DFT results

compound  case  method  remark  result
amorphous Al2O3 with 7.2 F per nm²  ligand transfer F* + AlCl2(CH3) → Cl* + AlFCl(CH3), which hands Cl to a top Al atom (originally bonded to 2 O and 2 F), 1.11 nm² cell  transition-state theory on RPBE//r²SCAN+rVV10  r2SCAN+rVV10 missed its lab check on barriers; a higher saddle may lie on the way; one patch of a glass that a learned potential made; the products lie above the transition state; the surface is metastable, as it has a lower form  log10 of the unimolecular rate constant in s⁻¹ at 150 °C, adsorbed state to transition state 4.6; log10 of the unimolecular rate constant in s⁻¹ at 250 °C, adsorbed state to transition state 6.1; log10 of the unimolecular rate constant in s⁻¹ at 350 °C, adsorbed state to transition state 7.1
β-Si3N4(0001) with 6.0 NH2 and 6.0 NH per nm²  reaction N-ZrCl3* + NH3 + NH3 → N-ZrCl2(NH2)* + NH3·HCl (co-reactant's ligand exchange; following N-H* + ZrCl4 → N-ZrCl3* + HCl; the grafted Zr is bonded to one N and three NH2 of the surface), 1.50 nm² cell  transition-state theory on rev-vdW-DF2//r²SCAN+rVV10  r2SCAN+rVV10 missed its lab check on barriers; the products lie above the transition state; this method's largest rise lies between other states  log10 of the rate coefficient in s⁻¹ for crossing the barrier out of the adsorbed state at 100 °C 1.7; log10 of the rate coefficient in s⁻¹ for crossing the barrier out of the adsorbed state at 200 °C 3.5; log10 of the rate coefficient in s⁻¹ for crossing the barrier out of the adsorbed state at 300 °C 4.6; log10 of the rate coefficient in s⁻¹ for crossing the barrier out of the adsorbed state at 400 °C 5.4
otherwise H-covered Si(001)-2×1, with its top layer of Ge  reaction Ga(C2H5)2* → GaH(C2H5)* + C2H4(g) (β-hydride elimination; the group's β H atom goes to the Ga atom that bore the alkyl) at the two atoms of one dimer (Ge-Ga(C2H5)2 and Ge-H), 2.36 nm² cell  transition-state theory on RPBE//r²SCAN+rVV10  not checked against measurements  lg(k/s⁻¹) for passage through the transition state at 400 °C 2.8; lg(k/s⁻¹) for passage through the transition state at 600 °C 5.0; lg(k/s⁻¹) for passage through the transition state at 800 °C 6.4; lg(k/s⁻¹) for passage through the transition state at 1000 °C 7.3
hydroxylated α-cristobalite SiO₂(101) (single silanols, 4.9 OH/nm²)  reaction O-SiMeCl2* + NH3 → O-SiMeCl(NH2)* + HCl (co-reactant's ligand exchange; following O-H* + SiMeCl3 → O-SiMeCl2* + HCl; the grafted Si is bonded to one O of the surface), 1.63 nm² cell  transition-state theory on rev-vdW-DF2//r²SCAN+rVV10  r2SCAN+rVV10 missed its lab check on barriers; the products lie above the transition state  common logarithm of the rate coefficient in s⁻¹ for reaction from the adsorbed state at T = 300 °C 4.2; common logarithm of the rate coefficient in s⁻¹ for reaction from the adsorbed state at T = 400 °C 5.1
clean Si(001) 2×1  reaction GeH3CH3(g) → GeH2CH3* + H* (dissociative adsorption) at neighbouring atoms of two dimers in one row (bare Si and bare Si), 2.36 nm² cell  transition-state theory on HSE06-D3(BJ)//r²SCAN+rVV10  r2SCAN+rVV10 missed its lab check on barriers  log10 of the rate coefficient in s⁻¹ for crossing the barrier out of the adsorbed state at 800 °C 9.9
Si₂N₂O (amorphous, surface groups per nm²: 1.7 NH₂, 3.4 OH, 3.4 NH)  etch step (*NH)(*O)SiF2 + H2O(g) → (*NH)SiF2(OH) + *OH (H2O breaking the Si-O back bond; once the site has reacted with 1 HF), at the Si that starts bonded to F at 1.58, F at 1.60, O at 1.62 and N at 1.68 Å, whose 1.62 Å bond breaks, 1.18 nm² cell  transition-state theory on r²SCAN+rVV10  this method missed its lab check on barriers; a higher saddle may lie on the way; its edge-sharing tetrahedra may be unusually reactive; one patch of a glass that a learned potential made; one site of one small amorphous model; the surface is metastable, as it has a lower form  common logarithm of the rate coefficient in s⁻¹ for crossing the barrier from the adsorbed state at 25 °C -15.8; common logarithm of the rate coefficient in s⁻¹ for crossing the barrier from the adsorbed state at 250 °C -3.9; common logarithm of the rate coefficient in s⁻¹ for crossing the barrier from the adsorbed state at 600 °C 2.4
GaP(110) surface without adsorbates  reaction Mg(C5H5)2(g) → MgC5H5* + C5H5* (dissociative adsorption; MgC5H5 goes to the P atom and C5H5 to the Ga atom) at two bonded surface atoms (bare Ga and bare P), 1.25 nm² cell  transition-state theory on ωB97M-V//r²SCAN+rVV10  r2SCAN+rVV10 missed its lab check on barriers  log10 of the rate coefficient in s⁻¹ for crossing the barrier out of the adsorbed state at 400 °C 3.1; log10 of the rate coefficient in s⁻¹ for crossing the barrier out of the adsorbed state at 550 °C 4.9; log10 of the rate coefficient in s⁻¹ for crossing the barrier out of the adsorbed state at 700 °C 6.1
unpassivated InP(110) surface  reaction TiCl4 → TiCl3* + Cl* (dissociative adsorption), 1.47 nm² cell  transition-state theory on HSE06-D3(BJ)//r²SCAN+rVV10  r2SCAN+rVV10 missed its lab check on barriers  log10 of the rate coefficient in s⁻¹ for crossing the barrier out of the adsorbed state at 100 °C 10.8; log10 of the rate coefficient in s⁻¹ for crossing the barrier out of the adsorbed state at 200 °C 11.2; log10 of the rate coefficient in s⁻¹ for crossing the barrier out of the adsorbed state at 300 °C 11.5; log10 of the rate coefficient in s⁻¹ for crossing the barrier out of the adsorbed state at 400 °C 11.7
(2×1)-reconstructed Ge(100) surface with each dimer atom capped by a single H  etch step (*Ge)2(*GeH)GeF + H2O(g) → (*Ge)2GeF(OH) + *GeH2 (H2O breaking the Ge-Ge dimer bond), 1.28 nm² cell  transition-state theory on r²SCAN+rVV10  this method missed its lab check on barriers  common logarithm of the rate coefficient in s⁻¹ for crossing the barrier from the adsorbed state at 25 °C -7.4; common logarithm of the rate coefficient in s⁻¹ for crossing the barrier from the adsorbed state at 250 °C 0.5; common logarithm of the rate coefficient in s⁻¹ for crossing the barrier from the adsorbed state at 600 °C 4.7
otherwise clean (101̄0)-oriented AlN surface  reaction Ga(CH3)2* → GaCH3* + CH3* (decomposition of an adsorbed fragment; the group's CH3 moves to a surface Al atom that is three or more bonds from its site, and its Ga atom bonds to a surface N atom that is two bonds from its site) at two bonded surface atoms (Al-H and N-Ga(CH3)2), 1.23 nm² cell  transition-state theory on RPBE//r²SCAN+rVV10  r2SCAN+rVV10 missed its lab check on barriers  log10[k(1100 °C)/s⁻¹] 11.3; log10[k(1350 °C)/s⁻¹] 11.4; log10[k(1600 °C)/s⁻¹] 11.5
clean (110) facet of GaAs  etch step *AsH2 + *AsH → *As + AsH3(g) (AsH3 forming from AsH2 and a neighbouring AsH; once the site has reacted with 3 HCl), 1.35 nm² cell  transition-state theory on HSE06-D3(BJ)//r²SCAN+rVV10  not checked against measurements; the initial surface may have a lower form; the products lie above the transition state  barrier-crossing rate constant at 25 °C, expressed as log10(k/s⁻¹) -14.0; barrier-crossing rate constant at 250 °C, expressed as log10(k/s⁻¹) -2.0; barrier-crossing rate constant at 600 °C, expressed as log10(k/s⁻¹) 4.4
InN(112̄0) surface without adsorbates  reaction AlCl3(g) → AlCl2* + Cl* (dissociative adsorption; AlCl2 goes to the In atom and Cl to the N atom) at two bonded surface atoms (bare In and bare N), 1.40 nm² cell  transition-state theory on rev-vdW-DF2//r²SCAN+rVV10  r2SCAN+rVV10 missed its lab check on barriers; a lower path may exist  log10 of the rate coefficient in s⁻¹ for crossing the barrier out of the adsorbed state at 400 °C -7.5; log10 of the rate coefficient in s⁻¹ for crossing the barrier out of the adsorbed state at 550 °C -3.5; log10 of the rate coefficient in s⁻¹ for crossing the barrier out of the adsorbed state at 700 °C -0.7